r2SCAN gives Y3Ir2PtSn3 (space group P-62m) a 4d orbital population per Y atom (occupied states) of 2.1, a band center ε_4d − EF of occupied Y states of -2.63 eV, a 5d orbital population per Ir atom (occupied states) of 8.2, a band center ε_5d − EF of occupied Ir states of -2.38 eV, a 5d orbital population per Pt atom (occupied states) of 9.0 and a band center ε_5d − EF of occupied Pt states of -3.90 eV.
r2SCAN predicts that LaZn₃N₃ (space group P6₃/mmc, No. 194) has a 2p orbital population per N atom (occupied states) of 4.5 and a centre of gravity of the occupied N 2p states with respect to the top of the valence band of -2.70 eV.
r2SCAN predicts that La2AuGa (space group Amm2) has a 4s orbital population per Ga atom (occupied states) of 1.2, a band center ε_4s − EF of occupied Ga states of -5.83 eV, a 4p orbital population per Ga atom (occupied states) of 2.3 and a band center ε_4p − EF of occupied Ga states of -1.32 eV.
r2SCAN predicts that Ba₂GaSn₃ (space group Cm, No. 8) has a 5p orbital population per Ba atom (occupied states) of 6.0, a band center ε_5p − EF of occupied Ba states of -13.93 eV, a 4s orbital population per Ga atom (occupied states) of 1.4, a band center ε_4s − EF of occupied Ga states of -6.07 eV, a 4p orbital population per Ga atom (occupied states) of 2.5 and a band center ε_4p − EF of occupied Ga states of -2.45 eV.
r2SCAN gives Y₃O₂F₅ (space group Pnma, No. 62) a 4d orbital population per Y atom (occupied states) of 1.0, a centre of gravity of the occupied Y 4d states with respect to the top of the valence band of -2.87 eV, a 2p orbital population per O atom (occupied states) of 4.9, a centre of gravity of the occupied O 2p states with respect to the top of the valence band of -0.96 eV, a 2p orbital population per F atom (occupied states) of 5.6 and a centre of gravity of the occupied F 2p states with respect to the top of the valence band of -3.53 eV.
r2SCAN predicts that ZrTaAlC (space group P-3m1) has a 4d orbital population per Zr atom (occupied states) of 2.9, a band center ε_4d − EF of occupied Zr states of -2.42 eV, a 5d orbital population per Ta atom (occupied states) of 3.9, a band center ε_5d − EF of occupied Ta states of -3.29 eV, a 3p orbital population per Al atom (occupied states) of 2.2 and a band center ε_3p − EF of occupied Al states of -2.64 eV.
r2SCAN predicts that Cu₂MnGeTe₂S₂ (space group C2, No. 5) has a 3d orbital population per Cu atom (occupied states) of 9.8, a centre of gravity of the occupied Cu 3d states with respect to the top of the valence band of -2.09 eV, a 3d orbital population per Mn atom (occupied states) of 5.3, a centre of gravity of the occupied Mn 3d states with respect to the top of the valence band of -3.42 eV, a 4s orbital population per Ge atom (occupied states) of 1.4 and a centre of gravity of the occupied Ge 4s states with respect to the top of the valence band of -9.94 eV.
r2SCAN gives Ni5Rh4Ir (space group C2/m) a 3d orbital population per Ni atom (occupied states) of 8.7, a band center ε_3d − EF of occupied Ni states of -2.25 eV, a 4d orbital population per Rh atom (occupied states) of 8.3, a band center ε_4d − EF of occupied Rh states of -3.12 eV, a 5d orbital population per Ir atom (occupied states) of 7.9 and a band center ε_5d − EF of occupied Ir states of -3.64 eV.
r2SCAN predicts that LaPdAu (space group P-62m) has a 5d orbital population per Au atom (occupied states) of 9.6 and a band center ε_5d − EF of occupied Au states of -4.67 eV.
r2SCAN predicts that SrRu₂GeN (space group Cmcm, No. 63) has a 4d orbital population per Ru atom (occupied states) of 7.2, a band center ε_4d − EF of occupied Ru states of -2.62 eV, a 4s orbital population per Ge atom (occupied states) of 1.4, a band center ε_4s − EF of occupied Ge states of -9.35 eV, a 4p orbital population per Ge atom (occupied states) of 3.0 and a band center ε_4p − EF of occupied Ge states of -3.42 eV.
r²SCAN+U predicts that Mn₆O₅F₇ (space group P1, No. 1) has a 3d orbital population per Mn atom (occupied states) of 4.9, a centre of gravity of the occupied Mn 3d states with respect to the top of the valence band of -3.90 eV, a 2p orbital population per O atom (occupied states) of 5.1, a centre of gravity of the occupied O 2p states with respect to the top of the valence band of -3.51 eV, a 2p orbital population per F atom (occupied states) of 5.7 and a centre of gravity of the occupied F 2p states with respect to the top of the valence band of -5.67 eV.
r2SCAN gives Y3HfPd12 (space group P4/mmm) a 4d orbital population per Y atom (occupied states) of 2.0, a band center ε_4d − EF of occupied Y states of -2.79 eV, a 5d orbital population per Hf atom (occupied states) of 2.7, a band center ε_5d − EF of occupied Hf states of -3.20 eV, a 4d orbital population per Pd atom (occupied states) of 9.3 and a band center ε_4d − EF of occupied Pd states of -2.74 eV.